[DFT (r2SCAN)] Al2La [Fd-3m, no. 227], vacancy-N pair (v_Al–N_i) (remark: not checked against measurements): formation energy above that of the most favorable N site, at the Al-rich extreme where the formation energy of a native defect falls to zero = 1.89 eV, formation energy above that of the most favorable N site, at the La-rich extreme where the formation energy of a native defect falls to zero = 0.57 eV, formation energy above that of the most favorable N site, for chemical potentials at the middle of their allowed range = 1.23 eV
[DFT (r2SCAN)] Ti5Si3 [P63/mcm, no. 193], vacancy-N pair (v_Ti–N_i), vacancy on the 6g Ti site, in a hole beside the vacant site (remark: not checked against measurements; a lower pair with a displaced host atom isn't counted; probably only metastable against splitting into two defects): formation energy above that of the most favorable N site, at the Ti-rich extreme where the formation energy of a native defect falls to zero = 4.41 eV, formation energy above that of the most favorable N site, at the Si-rich extreme where the formation energy of a native defect falls to zero = 2.84 eV, formation energy above that of the most favorable N site, for chemical potentials at the middle of their allowed range = 3.63 eV